Task: estimate the r2SCAN+rVV10 result for CrTeSe4 (space group C2/m).
Answer: shortest Cr–Se bond length 2.53 Å and shortest Te–Se bond length 2.70 Å

Task: estimate the r2SCAN meta-GGA result for Ca2YZn4Ge4 (space group Immm).
Answer: shortest Zn–Ge bond length 2.40 Å, shortest Ca–Ge bond length 3.16 Å and shortest Y–Zn bond length 3.16 Å